| Formula | Symmetry | Functional | Remark | ΔE_mix vs. F-43m GaN and F-43m FeN [meV/atom] |
|---|---|---|---|---|
| GaFe3N4 | P-43m | AM05 | doubtful: it includes the strain energy of another functional's geometry | 216.0 |